[r2SCAN+rVV10] hexafluorobutadiene adsorbed on Si0.5Ge0.5(100)-(2×1), with one Cl on each dimer atom, intact molecule, surface coverage 0.82 nm^-2 (remark: one random arrangement of the alloy): smallest interatomic distance between non-bonded adsorbate C and surface Cl atoms = 3.31 angstrom